Within PBEsol on HSE06 geometries, a lanthanum–vacancy defect pair (LaHf–VO) in hafnium zirconate (Pc) (polar orthorhombic phase, Hf and Zr in alternate (001) planes, charge +2, spin 1/2, on the O site with 2 Hf and 1 Zr at a mean 2.11 Å, about C1 symmetry, nucleus: Hf with 7 O at 2.01 to 2.24 Å, 2.2 Å from the atom with the most spin) (remark: the defect's images may have set the spin's place; the isotropic part lacks core polarization) is found to have an A_iso(¹⁷⁷Hf) of -16.9 MHz and a dipolar ¹⁷⁷Hf hyperfine coupling constant T (A∥ = a_iso + 2T) of -0.47 MHz. Al on Hf's site next to Sc on Hf's site in monoclinic HfO2 (P21/c) (charge -1, spin 1/2, about C1 symmetry, nucleus: Hf with 7 O at 2.07 to 2.22 Å, 3.14 Å from the atom with the most spin) was studied in PBEsol on HSE06 geometries (remark: this charge is never the stable one; the isotropic part lacks core polarization), where its A_iso(¹⁷⁷Hf) equals -7.40 MHz and its dipolar ¹⁷⁷Hf hyperfine coupling constant T (A∥ = a_iso + 2T) equals -0.29 MHz.